DFT results

DFT (PBEsol) run on In2ZrTe3 in C2/m finished: theoretical band gap = 0.00 eV
vdW-DF2 run on ordered PtSSe0.5Te0.5 in Cm finished: density of states within about 0.4 eV of the Fermi level = 0.215 states/eV per atom